According to r2SCAN meta-GGA, Ta2OsPtSn2 (P-4m2) (no spin) has a ρ of 13.59 g/cm³ and an atomization energy per atom of 6.47 eV per atom.